Simulation summary

Formula; Case; Functional; Remark; Result
amorphous Si2N2O; reaction Si-O + HF → Si-F + H-O of one molecule with one Si-O bond, at one 1.64 Å bond picked as typical, with the attacked Si bonded to 1 O and 3 N, and the leaving O to 2 Si at an angle of 122° to the bond; r2SCAN+rVV10; "a learned potential made the glass; other bonds change too; the attacked bond doesn't fully break"; zero-point vibrational energy correction to the reaction energy (isolated molecule and bare glass as reactants) 0.12 eV
Al2O3 glass; reaction Al-O + HCl → Al-Cl + H-O of one molecule with one Al-O bond, scission of a representative 1.77 Å bond, with 5 O around the attacked aluminum and 3 Al around the leaving oxygen, whose other bonds lie 130° and 134° from it; r2SCAN+rVV10; "a learned potential made the glass; other bonds change too; the molecule falls apart with no barrier; the attacked bond doesn't fully break; counted from a lower form of the glass"; zero-point vibrational energy correction to the reaction energy (isolated molecule and bare glass as reactants) 0.20 eV
otherwise bare AlN(10-10); "reaction In(CH3)3(g) + NH2* → NH(In(CH3)2)* + CH4(g) (exchange with a surface group; the two bonds swap partners) at a surface Al atom, adjacent N-H group, surface supercell of 1.23 nm²"; r2SCAN+rVV10; "other bonds change too; the reference surface relaxed to a lower form; the surface rearranged as it relaxed"; difference in zero-point energy between the separated products and the separated reactants (products minus reactants) -0.03 eV
clean Ru(10-10) surface; etch step Cl2(g) → 2 Cl (each on 2 Ru) (Cl2 breaking its Cl-Cl bond), 0.92 nm^2 surface supercell; r2SCAN+rVV10; "its electronic state is in doubt; r2SCAN+rVV10's magnetism here may be an artefact"; difference in zero-point vibrational energy between the product and the separated reactants 0.03 eV
otherwise bare GaN(10-10); "reaction NH2* + H* → NH* + H2(g) (elimination from an adsorbed fragment; the group's H leaves with the other site's H, and its N atom bonds to that site) at two bonded surface atoms (Ga-NH2 and N-H), periodic surface cell, 1.32 nm²"; r2SCAN+rVV10; -; zero-point vibrational energy (ZPVE) correction to the reaction energy for forming the separated products -0.32 eV
Nb(110) with 0.8 Cl per nm² on its terrace; etch step *Nb + *Cl → NbCl(g) (the Nb is an adatom, and takes Cl from the terrace), 1.23 nm² cell; r2SCAN+rVV10; the open-shell product is less sure; zero-point energy correction to the reaction energy, products separated -0.05 eV
Ge(100)-(2×1):H with one H per dimer atom; "etch step (*Ge)GeF3 + HF(g) → *GeH + GeF4(g) (HF breaking the last Ge-Ge back bond; once the site has reacted with 2 HF), supercell cross-section 1.28 nm²"; r2SCAN+rVV10; may include the relief of strain in an etched pit; zero-point correction ΔE_ZPE to the energy of reaction from isolated reactants to isolated products 0.00 eV
Mo(110) with 0.9×10¹⁴ Br/cm² on its terrace; etch step *Mo + *Br → MoBr(g) (the Mo is an adatom, and takes Br from the terrace), 1.12 nm^2 surface supercell; r2SCAN+rVV10; the open-shell product is less sure; zero-point energy correction to the reaction energy, products separated -0.04 eV
stepped 4H-SiC(0001) surface with bilayer steps, H-terminated except at the reaction site; "reaction C2H2(g) → C2H2* (addition to dangling bonds; one C atom bonds to each site) at an atom of a step's edge and the lower terrace's nearest (bare C and bare Si), periodic surface cell, 2.62 nm²"; r2SCAN+rVV10; -; zero-point vibrational contribution to the energy of reaction, with the separated reactants as the zero of energy and the product as the final state 0.19 eV
otherwise clean InP(001)-2×4 with mixed dimers; reaction Cl* + H* → HCl(g) (recombinative desorption) at the two atoms of one dimer (In-Cl and P-H), 2.77 nm² cell; r2SCAN+rVV10; -; zero-point vibrational energy (ZPVE) correction to the reaction energy for forming the separated products -0.06 eV
Si44N62H26 supercell representing amorphous SiN:H with 20 at% H; reaction Si-N + NH3 → Si-NH2 + H-N of one molecule with one Si-N bond, scission of a representative 1.71 Å bond, with 4 N around the attacked silicon and 3 Si around the leaving nitrogen, whose other bonds lie 111° and 131° from it; r2SCAN+rVV10; "the glass is a bond-switching model; other bonds change too; the attacked bond doesn't fully break"; zero-point vibrational energy correction to the reaction energy (isolated molecule and bare glass as reactants) 0.17 eV
Si(001)-(2×1), bare except at the reaction site; "reaction SiH2* → SiH* + H* (decomposition of an adsorbed fragment; the group's H moves to a surface Si atom that is bonded to its site) bridging neighbouring atoms of two dimers in one row (Ge and Ge), periodic surface cell, 2.36 nm²"; r2SCAN+rVV10; a state with two lone dangling bonds may have a lower, spin-polarized form; ZPE correction to the reaction energy -0.01 eV
otherwise H-covered Si(001)-2×1 with rebonded SB steps; "reaction SiCl2(g) → SiCl2* (addition to dangling bonds; the Si atom bridges the two sites) at the two atoms of the upper terrace's last dimer (bare Si and bare Si), 4.73 nm² cell"; r2SCAN+rVV10; -; zero-point vibrational contribution to the energy of reaction, with the separated reactants as the zero of energy and the product as the final state 0.06 eV
amorphous InGaZnO4; reaction Ga-O + HF → Ga-F + H-O of one molecule with one Ga-O bond, at one 1.92 Å bond picked as typical, with the attacked Ga bonded to 5 O, and the leaving O to 1 Ga, 2 Zn and 1 In at angles of 102°, 105° and 109° to the bond; r2SCAN+rVV10; "a learned potential made the glass; other bonds change too; the molecule falls apart with no barrier; the attacked bond doesn't fully break; includes a lasting rearrangement of the glass"; zero-point vibrational energy correction to the reaction energy (isolated molecule and bare glass as reactants) 0.10 eV
Si(001)-2×1 surface with a single subsurface P atom beneath the reactive site, otherwise clean; reaction Cl* + H* → HCl(g) (recombinative desorption) at neighbouring atoms of two dimers in one row (Si-Cl and Si-H), periodic surface cell, 2.36 nm²; r2SCAN+rVV10; -; zero-point vibrational energy (ZPVE) correction to the reaction energy for forming the separated products -0.08 eV
clean Al(111) surface; etch step CCl4(g) → CCl3 (near the surface, with no covalent bond to it) + Cl (on 1 Al) (CCl4 breaking its C-Cl bond), 1.10 nm^2 surface supercell; r2SCAN+rVV10; the path was followed in a higher electronic state; difference in zero-point vibrational energy between the product and the separated reactants -0.03 eV
fluorinated m-HfO2(-111) with 18.3 F/nm²; "ligand transfer F* + AlCl(CH3)2 → Cl* + AlF(CH3)2, which hands Cl to a top Hf atom (originally bonded to 5 F and 3 O; already with 1 Cl in place of as many F), 1.31 nm^2 surface supercell"; r2SCAN+rVV10; "the ligand ends on another atom; the starting surface has a lower form; the surface is metastable, as it has a lower form"; reaction ZPE change, ΔZPE_rxn (separated products minus separated reactants) -0.01 eV
Hf2Si2O5N2 glass; reaction Si-N + NH3 → Si-NH2 + H-N of one molecule with one Si-N bond, one representative 1.7 Å bond, attacked Si coordinated by 2 O and 2 N, leaving N by 3 Si at 122° and 123° to that bond; r2SCAN+rVV10; "a learned potential made the glass; other bonds change too; the attacked bond doesn't fully break"; zero-point vibrational energy correction to the reaction energy (isolated molecule and bare glass as reactants) 0.11 eV
α-cristobalite SiO2(101) with single silanols (one OH per surface Si) at 4.9 per nm²; "reaction O-SiH2(NEt2)* + H → O-SiH2* + HNEt2 (ligand's removal by a hydrogen atom; following O-H* + SiH2(NEt2)2 → O-SiH2(NEt2)* + HNEt2; the grafted Si is bonded to one O of the surface), periodic surface cell, 1.63 nm²"; r2SCAN+rVV10; -; difference in zero-point energy between the separated products and the separated reactants (products minus reactants) 0.17 eV
Ir(111) clean surface; "reaction SiH3* → SiH2* + H* (further dissociation; following SiH4 → SiH3* + H*; the grafted Si is bonded to three Ir of the surface), periodic surface cell, 1.02 nm²"; r2SCAN+rVV10; "a ligand had already left the adsorbed group, unlike in the equation; the starting fragment isn't quite the equation's"; ZPE correction to the reaction energy -0.05 eV
hydroxylated monoclinic ZrO2(-111), with 4.5 bridging OH per nm²; etch step *Zr + *OH + HCl(g) → *Zr-Cl + H2O(g) (HCl turning OH into H2O), 1.33 nm² cell; r2SCAN+rVV10; -; reaction ZPE change, ΔZPE_rxn (separated products minus separated reactants) 0.04 eV
In0.5Ga0.5As(001)-β2(2×4), clean; reaction 2 As (top layer) → As2(g) + a dimer vacancy (desorption of a group V dimer) at the two atoms of one dimer (bare As and bare As), top-layer dimer, 2.75 nm² cell; r2SCAN+rVV10; "for the first to leave a perfect terrace; one random arrangement of the alloy"; zero-point vibrational energy (ZPVE) correction to the reaction energy for forming the separated products -0.04 eV
FSG dielectric (SiOF) with [F] = 7 at.% (Si36F8O68); reaction Si-F + HF → Si-F + HF of one molecule with one Si-F bond, one 1.58 Å bond taken as typical, bond lengths at the attacked Si: 1.58 Å to F and 1.60, 1.60, 1.61 Å to O, outgoing F attached to 1 Si; r2SCAN+rVV10; "the glass is a bond-switching model; an exchange, so it measures only a rearrangement of the glass"; change in zero-point energy on reaction, from the free gas and the empty glass to the reacted glass and the free by-product 0.00 eV
(110) CuCl; ligand transfer Cl* + H(Me2amd) → Me2amd* + HCl (Me2amd = N,N'-dimethylacetamidinate), which hands Me2amd to a top Cu atom (originally bonded to 3 Cl), 1.60 nm^2 surface supercell; r2SCAN+rVV10; "the product has a lower form; the whole slab distorted, so it may not be the real surface"; reaction ZPE change, ΔZPE_rxn (separated products minus separated reactants) -0.14 eV